{"formula": "NaAgLiSb", "sg": "P63mc", "xc": "DFT (PBEsol)", "volume [Å³/atom]": 21.3}